Simulation summary

At the r2SCAN-D4//ωB97X-D3(BJ) level, gaseous Co(NH2)(cod)⁺ (quartet, cation of: amido(1,5-cyclooctadiene)cobalt) (remark: the doublet is spin-contaminated, so the true gap may differ much) shows an electronic energy of the doublet relative to the quartet of 0.10 eV.